DFT results

Within r2SCAN molecular dynamics, the recoil ejection of Mo from the surface of F/Mo(100) at a coverage of 5.1 atoms/nm² (kick along the outward normal to the Mo atom, which has 9 Mo-Mo and 1 Mo-F bonds to the surface and lies 1.48 Å below the highest atom, 0.79 nm² cell at 0 K, one trajectory after a recoil of 7.082 eV) is found to have a force pulling the Mo back (at 178.55 fs) of 0.48 eV/Å and a force pulling the Mo back (at 230.73 fs) of 0.27 eV/Å.